Simulation summary

SiCl<sub>2</sub>F<sub>2</sub>(ads) → SiCl<sub>2</sub>F(ads) + F(ads) on Si-terminated tetragonal WSi<sub>2</sub>(112)
functional: harmonic transition-state theory on r²SCAN+rVV10//rev-vdW-DF2
remark: the same calculation in rev-vdW-DF2 missed its lab check on barriers
log10(k<sub>f</sub>/s⁻¹) at 200 °C: 1.5
log10(k<sub>f</sub>/s⁻¹) at 300 °C: 3.4
log10(k<sub>f</sub>/s⁻¹) at 400 °C: 4.7
base-10 logarithm of the per-site reverse rate constant in s⁻¹ at 300 °C and unit coverages: -7.8
log₁₀ of the surface reaction probability per collision from the gas phase at 300 °C: -10.0

Y on free-standing divacancy graphene
functional: RPBE on r²SCAN+rVV10 geometries
remark: the same calculation in r2SCAN+rVV10 missed its lab check
E<sub>ads</sub> at the most favorable site, referenced to the isolated atom, positive for binding: 4.30 eV
energy at the penetration transition state, referenced to the free atom: -2.14 eV
energy at the most stable site relative to an adatom on the pristine sheet: -3.35 eV
energy of the penetration transition state referenced to the adatom on the pristine sheet: -1.19 eV

(-111)-oriented β-ZrF<sub>4</sub> surface, reaction Zr* + F* + HCOOH(g) → Zr(HCOO)* + HF(g) at a top Zr atom (originally bonded to 6 F), in-plane supercell area: 1.80 nm2
functional: HSE06-D3(BJ)//r²SCAN+rVV10
remark: not checked against measurements
ΔE<sub>uptake</sub> of the ligand: 0.13 eV

anosovite-type Ta<sub>3</sub>N<sub>5</sub>, chlorine replacing nitrogen, 8f position, CN = 3 (Ta), average neighbour distance 2.01 Å
functional: r²SCAN with HSE06 band edges
remark: a further charge may be stable
upper limit of the stable charge-state range: 2 e
lower end of the stable charge-state range: 0.00 e

vapor-phase ligand metathesis of TaCl<sub>5</sub> with Al(C<sub>2</sub>H<sub>5</sub>)<sub>3</sub> giving Ta(C<sub>2</sub>H<sub>5</sub>)Cl<sub>4</sub> and Al(C<sub>2</sub>H<sub>5</sub>)<sub>2</sub>Cl
functional: PBE0-D3(BJ)//ωB97X-D3(BJ)
remark: not checked against measurements
298 K enthalpy of the transition structure for elementary step 2 of 2 on the singlet PES relative to infinitely separated reactants: -67.1 kJ mol⁻¹

a-InGaZnO<sub>4</sub> model prepared by cooling at 270 K/ps, O atom (bonded to 2 Ga and 1 Zn; 1.95 Å from the defect) at an O vacancy holding two H (charge +2; as one H on metal and a hydroxyl; the missing O was bonded to 2 In and 1 Ga; nearest metals Ga at 1.8 Å, In at 2.4 Å, Zn at 2.9 Å, In at 3.0 Å and In at 3.7 Å)
functional: HSE06 on r²SCAN geometries
remark: such values missed their lab check; a learned potential made the glass; the sign means little, as η is near 1
¹⁷O C_Q: 3.34 MHz

MgF<sub>2</sub> (P4<sub>2</sub>/mnm), cleavage along the (100) plane, rutile-type, interlayer spacing 0.49 Å at the cleavage plane, F as the top layer of each surface
functional: r2SCAN meta-GGA
remark: not checked against measurements
relaxed work of separation W<sub>sep</sub> in the 1×1 surface cell (both surfaces combined): 1.796 J/m^2
unrelaxed cleavage energy (total for both faces): 2.23 J/m^2
σ<sub>max</sub> of the rigid traction–separation curve: 16.7 GPa
opening δ at σ<sub>max</sub>: 0.49 Å
rigid decohesion energy per bond crossing the cleavage plane: 0.97 eV

CH<sub>3</sub>CH<sub>2</sub>CH<sub>2</sub>CH<sub>2</sub>(ads) → CH<sub>3</sub>CH<sub>2</sub>CH<sub>2</sub>CH(ads) + H(ads) on Al-terminated Al<sub>3</sub>Ti(110)
functional: rev-vdW-DF2
remark: this method missed its lab check
intrinsic activation energy of the surface step, from the adsorbed reactant: 1.05 eV

AlMe3 adsorbed on bare θ-TaN(0001), ending in Ta, 1.12 intact molecules per nm²
functional: r²SCAN+rVV10
remark: this method missed its lab check; counts from the monomer, though the vapour can be largely dimers; the surface is metastable, as it has a lower form; at best metastable, as a reacted form is lower in r2SCAN+rVV10
binding energy to the surface (negative if bound): -2.59 eV

scandium-doped wurtzite GaN (29.2% of cation sites), fully relaxed, single Ga<sub>34</sub>Sc<sub>14</sub>N<sub>48</sub> SQS
functional: r²SCAN+rVV10
effective coordination number of Ga: 4.0
mean interatomic distance from Ga to its bonded neighbors: 1.957 Å
effective coordination number of Sc: 4.0
mean interatomic distance from Sc to its bonded neighbors: 2.077 Å
effective coordination number of N: 3.9
mean interatomic distance from N to its bonded neighbors: 1.984 Å

OH-terminated amorphous SiO<sub>2</sub> (4.1 OH nm⁻²), (cyclopentadienyl)tris(dimethylamido)hafnium adsorbed on a full inhibitor layer of pivalic acid (bound by tBuCOOH + OH* → C5H9O2* + H2O; 2.8 per nm²), less one molecule per cell,, 1.45 nm² periodic slab model
functional: rev-vdW-DF2//r²SCAN+rVV10
remark: not checked against measurements; one patch of a glass that a learned potential made; the slab has a lower form
E<sub>ads</sub> of the molecule (negative = bound): -0.92 eV

the reaction acac* + CH3CH2OH* → Hacac* + CH3CH2O* on Mo(110), Hacac: acetylacetone (enol), acac: acetylacetonate
functional: harmonic transition-state theory on optB88-vdW//rev-vdW-DF2
remark: the same calculation in rev-vdW-DF2 missed its lab check on barriers; a lower minimum lies just before the saddle
log10 of the forward rate constant in s⁻¹ at 200 °C, per site at unit coverages: 11.5
log10 of the forward rate constant in s⁻¹ at 300 °C, per site at unit coverages: 11.6
log10 of the forward rate constant in s⁻¹ at 400 °C, per site at unit coverages: 11.7

V_O with added H near the a-Al<sub>2</sub>O<sub>3</sub>/a-InGa<sub>3</sub>Zn<sub>2</sub>O<sub>8</sub> interface, 0.8 angstroms inside the InGa<sub>3</sub>Zn<sub>2</sub>O<sub>8</sub> (amorphous) from interface 2
functional: HISS
remark: one site in one model; one charge is only metastable; the passivant doesn't stay bonded at the defect; includes a wider rearrangement of the stack; the same calculation in HSE06 missed its lab check
ε(+3/+2) − E<sub>VBM</sub>, a-InGa<sub>3</sub>Zn<sub>2</sub>O<sub>8</sub>: 5.75 eV

gaseous AlH2Cl⁻, doublet, anion of: chlorodihydridoaluminium
functional: ωB97X-D3(BJ)
zero-point energy E<sub>ZP</sub>: 0.354 eV

the reaction CH3CH* + O* → CH2CH* + OH* on Ru(10-15)
functional: r²SCAN+rVV10//rev-vdW-DF2
remark: the same calculation in rev-vdW-DF2 missed its lab check
energy barrier measured from the isolated adsorbed reactants: 1.50 eV

an isolated pair of neutral Ti and Mn atoms, lowest electronic state found, relative to the separate atoms
functional: scalar-relativistic LDA
remark: not checked against measurements
interaction energy at a separation of 0.2 Å: 10273.3 eV
interaction energy at a separation of 0.25 Å: 6339.7 eV
interaction energy at a separation of 0.3 Å: 4060.0 eV
interaction energy at a separation of 0.35 Å: 2713.7 eV
interaction energy at a separation of 0.4 Å: 1894.7 eV
interaction energy at a separation of 0.45 Å: 1376.6 eV

butanal adsorbed on Si(100)-(2×1), with one Cl on each dimer atom, 0.85 intact molecules per nm²
functional: RPBE-D3//r²SCAN+rVV10
remark: not checked against measurements; at best metastable, as a reacted form is lower in r2SCAN+rVV10
binding energy to the surface (negative if bound): -0.28 eV

a single Co adatom on Co(0001) with Ti in a quarter of its top layer
functional: RPBE
remark: not checked against measurements; the added element's arrangement is assumed
lowest hopping diffusion barrier: 0.755 eV
E<sub>exch</sub>, barrier for swapping with a top-layer atom: 1.266 eV

m-ZrO<sub>2</sub>, lanthanum replacing zirconium, charge 0, spin 1/2, about C1 symmetry, nucleus: Zr with 7 O at 2.03 to 2.47 Å, 2.05 Å from the atom with the most spin
functional: HSE06 hybrid DFT
remark: a lower, rearranged state exists; the isotropic part is numerically unsure by about 3 MHz; the isotropic part lacks core polarization
zirconium-91 principal hyperfine coupling (smallest in magnitude): 12.6 MHz
A(⁹¹Zr) principal value (middle in magnitude): 14.0 MHz
⁹¹Zr hyperfine interaction tensor eigenvalue of greatest magnitude: 15.8 MHz

clean tungsten (110) surface, reaction Hf(NEtMe)4 → C12H31HfN4* + H* (by C-H scission; Hf(NEtMe)4 = tetrakis(ethylmethylamido)hafnium) at a full inhibitor layer of bis(dimethylamino)dimethylsilane (bound by SiMe2(NMe2)2 → SiC4H12N* + C2H6N*; 1.3 per nm²), supercell area 1.48 nm², p<sub>gas</sub> = 10 Pa
functional: transition-state theory on rev-vdW-DF2//r²SCAN+rVV10
remark: not checked against measurements; a product has no bond to the surface, and might desorb; an unconfirmed saddle; assumes that the H is carried off; with estimated vibrations
log₁₀ of the net reaction rate per surface site (s⁻¹) at 150 °C, side reactions ignored: -17.7
log₁₀ of the net reaction rate per surface site (s⁻¹) at 250 °C, side reactions ignored: -15.7
log₁₀ of the net reaction rate per surface site (s⁻¹) at 350 °C, side reactions ignored: -14.3

the gas-phase dissociative electron attachment e⁻ + CF3CH2CHF2 → CF3CH2 + CHF2⁻, parent molecule: 1,1,1,3,3-pentafluoropropane
functional: r²SCAN-D4//ωB97X-D3(BJ)
remark: not checked against measurements
thermodynamic threshold (T = 0 K): 3.20 eV

β-Si3N4(0001) with 6.0 NH2 and 6.0 NH per nm², etch step ClF3(g) → ClF2 (near the surface, with no covalent bond to it) + F (held as an anion, near the surface but with no covalent bond to it), with none of the surface's bonds parted (the first reaction of ClF3 near the Si-N back bond (to *NH) of (*N)2(*NH)SiF), 1.50 nm² cell
functional: r²SCAN+rVV10
remark: this method missed its lab check on barriers; a spin crossing wasn't calculated; another bond may react more easily; no saddle was found; the barrier from the intact adsorbed state is unknown
activation barrier relative to the initial state: 0.00 eV

a-In-Zn-O (cation ratio In:Zn = 5:1), O atom (bonded to 3 In and 1 Zn; 2.86 Å from the defect) at interstitial H (charge -1; as a hydroxyl; nearest metals In at 2.6 Å, In at 2.7 Å, In at 2.8 Å, In at 2.9 Å and In at 2.9 Å)
functional: r2SCAN meta-GGA
remark: not checked against measurements; a learned potential made the glass; it may ionize in a larger cell; metals trap two of the electrons, and in HSE06 such forms are almost never as stable as charge +1; includes a lasting rearrangement of the glass; without the cell's charged background, about 0.2 eV higher per unit of positive charge; with the core hole its sign may differ
ΔE<sub>B</sub>(O 1s, initial state) with respect to the pristine-film O average: -0.32 eV
defect-induced initial-state shift in the O 1s binding energy of the same atom: -0.69 eV

a 5-layer stack of BN in Ab Bc Cb Bc Ab stacking, sites lettered from the bottom, anions in capitals
functional: HSE06 on r²SCAN+rVV10 geometries
remark: not checked against measurements
calculated E<sub>g</sub>: 5.44 eV

a-In-Zn-O (cation ratio In:Zn = 1:5), In atom (with a share of the trapped electrons; neighbours O at 2.13, 2.14, 2.17 and 2.20 Å; nearest metal Zn at 2.68 Å; 2.29 Å from the defect) at an O vacancy (charge 0; the missing O was bonded to 1 In and 4 Zn; nearest metals Zn at 1.7 Å, Zn at 1.7 Å, In at 2.3 Å, Zn at 2.3 Å and Zn at 2.4 Å)
functional: LAK on r²SCAN geometries
remark: such values missed their lab check, which had only other elements; a learned potential made the glass; it may ionize in a larger cell
C_Q(¹¹⁵In): 128 MHz
electric field gradient asymmetry parameter: 0.86

a free-standing (011) film of 8 cation layers cut from polar orthorhombic (Pca21) HfO2, polar axis c, with 1 HF taken up on each face per 37 Å² cell
functional: r²SCAN+rVV10
remark: not checked against measurements; it may have no barrier to the lower form; only metastable
distance between cation planes 7 and 8, counting from the positively polarised side: 1.582 Å

InSe (monolayer, freestanding) with OH in place of one selenium atom
functional: r²SCAN+rVV10
remark: a lower bound, as the guest's own compounds aren't counted; not checked against measurements
formation energy of the neutral defect under In-rich conditions, with O from O<sub>2</sub> gas and H from H<sub>2</sub> gas: -1.80 eV
formation energy of the neutral defect under Se-rich conditions, with O from O<sub>2</sub> gas and H from H<sub>2</sub> gas: -0.60 eV

a-InGaZnO (In:Ga:Zn = 2:1:2), O atom (bonded to 2 In and 1 Ga; 1.52 Å from the defect) at interstitial H (charge +1; as a hydroxyl; nearest metals Ga at 2.3 Å, Ga at 2.3 Å, Zn at 2.7 Å, In at 2.8 Å and Zn at 3.0 Å)
functional: r2SCAN meta-GGA
remark: not checked against measurements; a learned potential made the glass; without the cell's charged background, about 0.2 eV higher per unit of positive charge; with the core hole its sign may differ
ΔE<sub>B</sub>(O 1s, initial state) with respect to the pristine-film O average: 0.17 eV
defect-induced initial-state shift in the O 1s binding energy of the same atom: 0.68 eV

gas-phase reaction Y(NHMe)3 → Y(NHMe)2 + NHMe
functional: a collision-limit estimate on ωB97M(2)//PBE0-D3(BJ)
remark: not checked against measurements
upper-bound log10 k(p→∞) at 200 °C, with k in s⁻¹: -21.2
upper-bound log10 k(p→∞) at 300 °C, with k in s⁻¹: -14.2
upper-bound log10 k(p→∞) at 400 °C, with k in s⁻¹: -9.3

ordered Hf<sub>0.5</sub>Zr<sub>0.5</sub>O<sub>2</sub> (P-1), chromium replacing hafnium, chemically ordered alloy, growth conditions giving the lowest formation energy, Δμ(Cr) = -4.49 eV, Δμ(Hf) = -9.21 eV with respect to elemental Cr and Hf
functional: r²SCAN with HSE06 band edges
remark: not checked against measurements
ΔE<sub>f</sub>(q = +2) with the Fermi energy at the VBM: -0.67 eV
ΔE<sub>f</sub>(q = +1) with the Fermi energy at the VBM: 0.24 eV
ΔE<sub>f</sub>(q = 0) with the Fermi energy at the VBM: 1.49 eV
ΔE<sub>f</sub>(q = -1) with the Fermi energy at the VBM: 3.36 eV
ΔE<sub>f</sub>(q = -2) with the Fermi energy at the VBM: 8.03 eV
formation energy (E<sub>F</sub> = E<sub>g</sub>/2): 0.67 eV

a free-standing (100) film of 6 cation layers cut from β (C2/m) Ga2O3, indexed on a 12.2 × 3.0 × 5.8 Å cell, at +2% biaxial strain, bare
functional: r²SCAN+rVV10
remark: not checked against measurements
mean cation–anion bond length in cation layer 1 (numbered from the surface, average of the two faces): 1.934 Å
mean cation–anion bond length in cation layer 2 (numbered from the surface, average of the two faces): 1.939 Å
mean cation–anion bond length in cation layer 3 (numbered from the surface, average of the two faces): 1.940 Å

isolated Sr⁰–Te⁰ atom pair, lowest state found, E(AB) − E(A) − E(B)
functional: scalar-relativistic PBE0
remark: not checked against measurements
interaction energy at a separation of 2.2 Å: 0.483 eV
interaction energy at a separation of 2.4 Å: -1.705 eV
interaction energy at a separation of 2.6 Å: -2.612 eV